Computed values

A C atom (bonded to O and 2 C; one of 3 alike) of intact adsorbed Ru(acac)3 on adsorbate-free Ru(0001) (0.63 nm⁻² coverage) was studied in r2SCAN ΔSCF on r2SCAN+rVV10 geometries (remark: its lab check passed, but had no case like this; partly dissociated, with a bond stretched by over 18%), where its C 1s BE (vs. E_F, one-point calibration to experiment) equals 285.99 eV.
A C atom (in C2H7Si; bonded to 3 H and Si; one of 2 alike) of reacted SiHMe3 (split into C2H7Si (on N and Si) and CH3 (on Si)) on bare β-Si3N4 (0001) surface (0.67 nm⁻² coverage) was studied in r2SCAN ΔSCF on r2SCAN+rVV10 geometries (remark: its lab check passed, but had no case like this; the surface is metastable, as it has a lower form; other products may be lower), where its C 1s core-level binding energy (CLBE, from the surface's pre-adsorption vacuum level, aligned to one measured peak) equals 289.91 eV.
Within r2SCAN ΔSCF on r2SCAN+rVV10 geometries, a C atom (in CH3O3Zn; bonded to 3 H and O) of the adsorbed product of the step O-ZnMe* + O3 → O-Zn(OOOMe)* (earlier: ZnMe2 binds at O-H and loses Me as CH4) on α-cristobalite SiO2(101) with 4.9 single silanols per nm² (coverage 0.61 per nm²) (remark: its lab check passed, but had no case like this; the product may have lower forms) is found to have a C 1s core-level binding energy (CLBE, from the surface's pre-adsorption vacuum level, aligned to one measured peak) of 292.48 eV.
Within HSE06 ΔSCF on r2SCAN+rVV10 geometries, a C atom (in C9H17N2Zr; bonded to H, 2 C and Zr; one of 5 alike) of the adsorbed product of the step O-H* + ZrCp(NMe2)3 → O-Zr(C5H5)(NMe2)2* + HNMe2 on hydroxylated monoclinic ZrO2(001), with 7.5 bridging OH per nm² (coverage 0.93 per nm²) (remark: its lab check passed, but had no case like this; the product may have lower forms) is found to have a C 1s core-level binding energy (CLBE, from the surface's pre-adsorption vacuum level, aligned to one measured peak) of 289.60 eV.